Computed values

Within DFT (PBEsol), the (110) surface of CaHfIrZn (space group F-43m) (4.7-Å-thick slab) is found to have a work function Φ of 3.07 eV.
A (001) film of Fe (about 8 Å thick, with Co for the outermost Fe) was studied in DFT (PBEsol) (remark: doubtful: the cells may be in different spin or electronic states, so their differences needn't come from the stated change), where its work function Φ equals 4.78 eV.
Within DFT-LDA, the (11-20) surface of EuGe2-type CaSi2 (space group P-3m1) (7.8 Å film) is found to have a work function Φ of 4.04 eV.
The (001) surface of C54 titanium disilicide (8.6-Å-thick slab) was studied in DFT (PBEsol), where its work function Φ equals 3.74 eV. When TiSi2 (Fddd) is measured, the work function is 4 eV (approximate mid-value of reported values).
Within DFT (PBE), the (100) surface of Co2HfSi2 (space group I4/mmm) (5.6-Å-thick slab) is found to have a work function Φ of 4.53 eV.
The (101) surface of PtSi4 (space group P4/nbm) (3.6-Å-thick slab) was studied in BLYP, where its work function Φ equals 3.88 eV.
Within optB88-vdW, the (100) surface of CrO4Ti (space group Cmmm) (6.4-Å-thick slab) is found to have a work function Φ of 6.26 eV.
The (010) surface of ZrTiNbN3 (space group Imm2) (8.8 Å film) was studied in WC, where its work function Φ equals 2.61 eV.